Calculated properties

formula	space group	system	method	remark	result
Th3P4-type titanium(IV) nitride	I-43d	carriers: electrons	PBEsol, with HSE06's band energies	-	μ_e (best axis, full e–ph matrix elements) 490 cm2/V·s; electron weighted mobility μ_w (mobility × DOS mass^(3/2)) 280 cm2/V·s; electron transport relaxation time τ_e 130 fs; n-type Seebeck coefficient magnitude predicted by that model for 10¹⁸ carriers/cm³ 390 μV/K; percentage of n-type resistivity due to acoustic-phonon scattering, rounded to the nearest 5% 5 %; m*_DOS (electrons, HSE06 bands) 0.69 m_e
orthorhombic Al2InSb3	Imm2	carriers: electrons	PBEsol, with HSE06's band energies	-	μ_e (best axis, full e–ph matrix elements) 800 cm2/V·s; electron weighted mobility μ_w (mobility × DOS mass^(3/2)) 560 cm2/V·s; electron transport relaxation time τ_e 83 fs; n-type Seebeck coefficient magnitude predicted by that model for 10¹⁸ carriers/cm³ 430 μV/K; m*_DOS (electrons, HSE06 bands) 0.85 m_e
hexagonal ordered Cd0.25Zn0.75Se	P6_3mc	carriers: electrons	PBEsol, with HSE06's band energies	-	μ_e (best axis, full e–ph matrix elements) 840 cm2/V·s; electron mobility perpendicular to the c axis in a tetragonal, trigonal or hexagonal crystal 800 cm2/V·s; c-axis electron mobility (tetragonal, trigonal or hexagonal) 840 cm2/V·s; electron weighted mobility μ_w (mobility × DOS mass^(3/2)) 39 cm2/V·s; electron transport relaxation time τ_e 65 fs; n-type Seebeck coefficient magnitude predicted by that model for 10¹⁸ carriers/cm³ 210 μV/K
As2Te2S	R-3m	-	PBEsol, with HSE06's band energies	not converged	μ_e (best axis, full e–ph matrix elements) 1500 cm2/V·s; μ_n (basal plane) 1500 cm2/V·s